Simulation summary

formula, case, functional, remark, quadrupole coupling C_Q of ¹⁷O [MHz], field-gradient asymmetry η
low-density a-InGaZnO4 model with ρ = 5.53 g·cm⁻³, "O atom (neighbours Ga at 1.94 Å (which has 4 O), Zn at 2.04 Å (4 O), In at 2.26 Å (4 O), In at 2.32 Å (6 O); 2.91 Å from the defect) at an O vacancy holding one H (charge +1; as H on metal; the missing O was bonded to 2 In and 1 Zn; nearest metals In at 1.9 Å, In at 2.0 Å, In at 3.2 Å, Zn at 3.4 Å and In at 3.4 Å)", HSE06 on r2SCAN geometries, "such values missed their lab check; a learned potential made the glass; includes a lasting rearrangement of the glass; the sign means little, as η is near 1", -3.44, 0.95